DFT results

With DFT (r2SCAN), we obtain for a Li atom occupying an Au lattice site in La6AuGa (C2/m) (substituted fraction x = 1/4) (remark: doubtful: the cells may differ in a second way, such as a distortion that only some of them made, so their differences needn't come from the stated change) a density of states within about 0.4 eV of the Fermi energy of 1.153 states/eV per atom.

Calculations on a Se atom occupying an In lattice site in 3R-AgInO2 (substituted fraction x = 1/7) with DFT-PBEsol yield a substitution energy E_sub of 3.9 eV.

Calculations on CuCoCl3Br (P1) with MACE-MPA-0 (machine-learned potential) yield a V/N of 30 Å^3/atom.

Calculations on Ti5In3 (Cmmm) with DFT (r2SCAN) yield an a-axis length of 8.429 Å, a unit cell dimension b of 8.509 Å and a c-axis lattice parameter of 4.145 Å.

With DFT-PBEsol, we obtain for the (010) surface of Fe5PtPdNi3 (Amm2) (3.6 Å thick film) a work function φ of 4.8 eV.

Calculations on N substituting for O (site 1 of 9) in US2O9 (P-1) (1 in 18) with hybrid DFT (HSE06) yield a theoretical energy gap between occupied and unoccupied states of 2.641 eV, a total magnetic moment per cell of 1 μB and a largest atomic spin magnetic moment of 0.455 μB.

With DFT (r2SCAN), we obtain for the (110) surface of Fe5GaAl4 (P4/mmm) (8.1 Å thick film) (remark: doubtful) a work function φ of 4.7 eV.

Calculations on Ba substituting for K in KFeF3 (Pm-3m) (1 in 8) with r2SCAN+rVV10 yield a spin polarization near the Fermi level of -99.88 %, a total magnetic moment per cell of 31 μB and a largest atomic spin magnetic moment of 3.489 μB.

With HISS, we obtain for the (10-10) surface of ZrTa2 (P63/mmc) (9.6 Å thick film) a theoretical band gap of 0.0 eV.

With DFT (r2SCAN), we obtain for Y2PtGa2 (C2/m) a density of states within about 0.2 eV of the Fermi energy of 0.529 states/eV per atom.

With WC, we obtain for a neutral native F interstitial in Ge3PO4F3 (P1) (supercell size: 33 atoms) a total magnetic moment per cell of 1 μB and a largest atomic spin magnetic moment of 0.468 μB.

With DFT (r2SCAN), we obtain for an Al atom occupying a Ga lattice site in GaPSe3Te (P1) (substituted fraction x = 1/6) a substitution energy E_sub of -0.6 eV.